DFT-HSE06 run on Ge self-diffusion along the Σ9 (221)[1-10] symmetric tilt grain boundary in diamond-cubic Ge, charge 0 (remark: not checked against measurements) finished: formation energy of the Ge vacancy = 3.08 eV, formation energy of the Ge self-interstitial = 2.80 eV